ordered W₀.₅Mo₀.₅SeTe (P6̄m2, #187), +0.5% biaxial strain in the (0001) plane; PBE+D3(BJ); V/N: 22 Å^3/atom
WSiC₂ (Pm, #6), +1.5% uniaxial strain along [010]; DFT (PBE); V/N: 12 Å^3/atom
In₆As₅N (P31m, #157), -2.4% biaxial strain in the (0001) plane; DFT (r2SCAN); V/N: 25 Å^3/atom
MoReP2Cl2 (P-6m2), at 2 GPa; DFT-LDA; V/N: 16 Å^3/atom
GaB₃N₂P₂ (Imm2, #44); DFT-LDA; V/N: 14 Å^3/atom
ordered Hf₀.₃₇₅Zr₀.₆₂₅N (P6̄m2, #187), P-6m2 order with 38% unlike pairs; DFT (r2SCAN); V/N: 12 Å^3/atom
γ′-GaNi₃; DFT (PBEsol); V/N: 11 Å^3/atom
W₆Mo (Fmmm, #69), +1% biaxial strain in the (010) plane; DFT (r2SCAN); V/N: 16 Å^3/atom
PbSiS3 (R3c), +1% uniaxial strain along [0001]; PET-OMat-S (machine-learned potential); V/N: 29 Å^3/atom
In₂AlAsSb₂ (P3m1, #156), +3% biaxial strain in the (0001) plane; PET-OMat-S (machine-learned potential); V/N: 33 Å^3/atom
Sc2InAl2N5 (R-3m), +2% uniaxial strain along [0001]; DFT (PBEsol); V/N: 10 Å^3/atom
Ni₂InSb (Fm3̄m, #225), at 4 GPa; DFT (PBEsol); V/N: 15 Å^3/atom